Computed values

Formula  Space group  System  expt.  Method  Result
wurtzite ZnS  P63mc, hexagonal  -  -  derived from G0W0 with the Wannier-Mott model (from r2SCAN)  computed abs(Eg,opt − 2.5 eV) 1.19 eV
YHfCu2In  P42/mnm  -  -  r2SCAN  computed VBM–CBM gap 0.00 eV
Cu2ZnSi  I4/mmm  no spin  -  r2SCAN  formation energy per atom 0.06 eV/atom
tapiolite FeTa2O6  -  -  ordered moment 4.08 μB (for Fe)  r2SCAN+U  maximum local moment m_max 3.49 Bohr magnetons; μ0M 0.45 T; energetic preference for ferromagnetism over the lowest-lying alternative ordering 1 meV per magnetic atom